Crystal & System & Theory & Remark & ¹⁷O quadrupolar coupling constant C_Q [MHz] & Asymmetry parameter η of the electric field gradient tensor \\
\hline
amorphous InGaZnO$_{4}$ quenched at 3 K/ps & O atom (bonded to 3 In and 1 Ga; 2.77 Å from the defect) at interstitial H (charge +1; as a hydroxyl; nearest metals Ga at 2.3 Å, Ga at 2.6 Å, In at 2.8 Å, In at 3.1 Å and In at 3.1 Å) & r2SCAN & such values missed their lab check; a learned potential made the glass & -2.17 & 0.24 \\